When the (11-20) LiLuSTe surface in P3m1 (thickness t = 10.2 Å) is calculated with HSE06, the calculated band-gap energy is 2.72 eV.